First-principles data

According to r²SCAN, Zr at the Σ5 (001) twist grain boundary in bcc Mo (one solute atom per 0.99 nm²) (remark: this method missed its lab check) has an energy change on moving the solute from a substitutional site in bulk Mo to the most stable segregation site of -0.63 eV.

According to GGA-PBEsol, IrO2 (iridium(IV) oxide) in P42/mnm (rutile-type, pulled along [001] with all other stress components at zero) (remark: the same calculation in r2SCAN missed its lab check; in r2SCAN an instability sets in before the peak) has an ideal tensile strength (ITS, first local maximum in true stress) of 59.2 GPa.

At the HSE06-D3(BJ)//r²SCAN+rVV10 level, FeF3(01-12), fivefold site (cell area 1.33 nm²) shows a HOMO level of the slab relative to vacuum of -10.86 eV and a lowest empty electronic level of the slab, measured from vacuum of -6.45 eV.

At the HSE06 ΔSCF on r²SCAN+rVV10 geometries level, a C atom (in C8H17CoN2; bonded to 2 N and C) of the adsorbed product of the step O-H* + Co(iPr-amd)2 → O-Co(iPr-amd)* + HiPr-amd (iPr-amd = N,N'-diisopropylacetamidinato) on silanol-terminated SiO2 (α-cristobalite, (101) face) with 4.9 single ≡Si–OH sites per nm² (coverage 0.61 × 10¹⁴ cm⁻²) (remark: not checked against measurements; the product may have lower forms; less sure, as electrons probably drifted into a level that the hole pulls down) shows a C 1s binding energy shift relative to C bonded to 4 H in gas-phase CH4 of 1.39 eV.

At the r²SCAN level, polar o-ZrO2 co-doped on the cation sublattice with Mg (3.12%) and W (3.12%) (zero stress, single Zr30MgWO64 SQS, homogeneous polarization switching via the tetragonal phase) (remark: not checked against measurements) shows a polarization switching barrier of 36.0 meV per formula unit, an energy of the switched state referenced to the as-built state, dopants staying on the same sites of -1.5 meV per formula unit and a spontaneous polarisation along c, taken as half the switched charge of 50.2 μC/cm2.

At the B2GP-PLYP-D3(BJ)//ωB97X-D3(BJ) level, the gas-phase dissociative electron attachment e⁻ + Rh(iPr-amd)(C2H4) → Rh(iPr-amd)⁻ + C2H4 (iPr-amd: N,N'-diisopropylacetamidinato) (remark: not checked against measurements; a ground state's spin is unsure) shows a thermochemical onset at 0 K of 1.79 eV.

According to r²SCAN molecular dynamics, the recoil ejection of Br from the surface of initially bare Si(100), with buckled dimers (p(2×2)), then modified (added Br: 10.2 per nm²) (kick along the outward normal to the Br atom, which has 1 Br-Si bond to the surface and is outermost, 1.18 nm² cell at 0 K, one trajectory after a recoil of 3.014 eV) has a PE gain (t = 21.94 fs) of 0.41 eV, a PE gain (t = 41.2 fs) of 0.79 eV, a PE gain (t = 72.99 fs) of 1.51 eV, a PE gain (t = 112.74 fs) of 2.09 eV, a PE gain (t = 220.06 fs) of 2.38 eV and a PE gain (t = 295.57 fs) of 2.17 eV.

According to HSE, interstitial O near the interface of amorphous Al2O3 on bixbyite In2O3(001) (2.7 Å into the amorphous Al2O3 from interface 2, bonded to 1 Al + 1 In + 1 O at charge +2, bonded to 2 Al + 2 In at charge -2) (remark: one site in one model; a metastable level; not converged with the cell's size; its depth differs with its charge; this method missed its lab check) has a (+2/+1) charge-transition level measured from the valence-band top of bixbyite In2O3 of 1.58 eV, a transition level below conduction band of bixbyite In2O3 (+2/+1) of 1.02 eV, an E_t − E_v (+2/+1), a-Al2O3 of 1.23 eV and an E_C − E_t (+2/+1, a-Al2O3) of 4.21 eV.

According to LAK on r²SCAN geometries, an O atom (bonded to 3 In and 1 Ga at 1.85 to 2.36 Å) in indium gallium oxide (amorphous, 3 In per 1 Ga) (non-defective cell, melt-quench realization 8) (remark: such values missed their lab check; a learned potential made the glass) has a ¹⁷O quadrupole coupling C_Q (eQV_zz/h) of -2.51 MHz.

At the r²SCAN level, the point defect F_i in NbC (columbium carbide) in Fm-3m (most stable configuration, F on the site of a displaced C atom, 6 Nb and 4 C neighboring F, host C left off lattice positions, relative to F2 gas) (remark: not checked against measurements; the defect's cell may have distorted, which slightly raises its energy) shows an E_sol (no ZPE) of 1.25 eV and a ZPE-corrected solution energy of 1.27 eV.

According to r²SCAN, the point defect Bi_Ga in β-gallium sesquioxide (6-coordinate Ga site, mean Ga–O bond length 2.00 Å, spin-only moments 1 μB (charge +1) and 0 μB (charge 0)) (remark: such barriers missed their lab check, and real ones can be far lower) has a classical electron trapping barrier from configuration-coordinate potential energy curves, defect charge +1 before capture of 0.20 eV and an activation barrier for capture of an electron at charge +1, Marcus model of 0.21 eV.

At the harmonic transition-state theory on optB88-vdW//rev-vdW-DF2 level, the reaction CH3CH2I* → CH3CHI* + H* on Ru(0001) precovered with 0.6 p-cymene per nm² (1.59 nm² cell, cymene: p-cymene) (remark: the same calculation in rev-vdW-DF2 missed its lab check on clean surfaces' barriers; any barrier to entering the layer is left out; only an estimate, as no saddle converged; further bonds break past the saddle) shows a log10 of the probability of reaction per impinging gas molecule at 300 °C, provided the layer does not block it of -3.8.